Simulation summary

formula; symmetry; theory; result
CsPt10As3; Amm2; r²SCAN; magnetic moment 0.00 μB per atom
NbV3O10 (niobium vanadium oxide); P4/n, No. 85; Meep, on r²SCAN+U with the gap of HSE06; "wire-grid extinction ratio at 248 nm 37.9 dB; wire-grid transmittance at 248 nm 42 %"